Within r²SCAN, BaNb2O3(PO4)2 (space group R-3m) is found to have an energy of formation of -2.85 eV per atom.
Within r2SCAN0, Al7 O24 Sb1 Y8 (space group P-1, No. 2) (no spin) is found to have an energy of formation of -3.47 eV per atom.
Within r2SCANh, Ag8 As7 B1 Se16 (space group P-1, No. 2) is found to have an energy of formation of -0.06 eV per atom.
Ca1 La2 Mn6 O24 Rh7 (space group R-3, No. 148) was studied in HSE06, where its energy of formation equals -1.72 eV per atom.